Calculated properties

r2SCAN+U predicts that the lithium neptunium oxide Li6NpO6 (space group R-3m, #166) has a net spin moment of 0.0 μB/atom. r2SCAN+U predicts that Ba2MgFeO6 (space group Fm-3m) has a net spin moment of 0.4 μB/atom. r2SCAN+U+rVV10 predicts that Ni(H3PO4)2(H2PO4)2 (space group P-1) has a net spin moment of 0.1 μB/atom. r2SCAN meta-GGA gives BrO4TcY (space group C2/m, #12) a net spin moment of 0.0 μB/atom. r2SCAN+U predicts that BaSr2FeO5 (space group Immm) has a net spin moment of 0.4 μB/atom. r2SCAN+U predicts that Ca3Cu4O12Ra2Tl2 (space group I4/mmm, #139) has a net spin moment of 0.0 μB/atom. r2SCAN+U gives the strontium niobium vanadium oxide Sr4Nb3VO12 (space group Im-3m, #229) a net spin moment of 0.0 μB/atom. r2SCAN meta-GGA gives the thorium plutonium nitride Th3PuN6 (space group P-1, #2) a net spin moment of 0.0 μB/atom.